First-principles data

We ran DD-RSH-CAM on a Se dopant on an As site in Ca3Ge2As4 (#14) (crystallographic site 4e, x/a = 0.0, y/b = 0.56, z/c = 0.75) (remark: further charges may be stable) and found that its transition level above valence band (+1/-1) is 1.16 eV and its transition level below conduction band (+1/-1) is 0.10 eV.
When a Zr dopant on a Pr site in LiPrO2 (#14) is calculated with r²SCAN with HSE06 band edges (remark: further charges may be stable; 4f levels left out), the transition level above valence band (+1/0) is 4.14 eV and the transition level below conduction band (+1/0) is 0.82 eV.